Task: estimate the r2SCAN+rVV10 result for the reaction [C2H5S]* + Ru(tmm)(CO)3 → [C2H5S]Ru(tmm)(CO)2* + CO (Ru(tmm)(CO)3 = tricarbonyl(trimethylenemethane)ruthenium) at a full inhibitor layer of diethyl sulfide (bound by Et2S → C2H5S* + C2H5*; 2.2 per nm²), less one molecule per cell, on clean TiN(100) surface (1.78 nm² supercell) (remark: a spectator ligand has slipped on or left its metal; an unconfirmed saddle).
Answer: Bader charge of the reacting S atom at the transition state -0.46 e, Bader charge of the reacting Ru atom at the transition state 0.90 e and Bader charge of the reacting C atom at the transition state 1.15 e

Q: What does r2SCAN+rVV10 give for the reaction C8H17S* → C8H16 + SH* at a full inhibitor layer of 1-octanethiol (bound by OctSH → C8H17S* + ½ H2; 5.7 per nm²) on bare Ru(0001) surface (1.57 nm² supercell)?
A: The Bader charge of the reacting S atom at the transition state is -0.54 e and the Bader charge of the reacting H atom at the transition state is 0.17 e.

Q: What does r2SCAN+rVV10 give for the reaction C4H9S* → C4H8 + SH* at a full inhibitor layer of butanethiol (bound by BuSH → C4H9S* + ½ H2; 5.7 per nm²) on bare Ir(111) surface (1.59 nm² supercell) (remark: a structure isn't fully relaxed)?
A: The Bader charge of the reacting S atom at the transition state is -0.37 e and the Bader charge of the reacting H atom at the transition state is 0.17 e.

Task: estimate the r2SCAN+rVV10 result for the reaction C6H5S* + H2O → PhSH + OH* at a full inhibitor layer of benzenethiol (bound by PhSH → C6H5S* + ½ H2; 5.4 per nm²) on bare Cu(111) surface (1.48 nm² supercell).
Answer: Bader charge of the reacting S atom at the transition state -0.31 e, Bader charge of the reacting O atom at the transition state -1.16 e and Bader charge of the reacting H atom at the transition state 0.35 e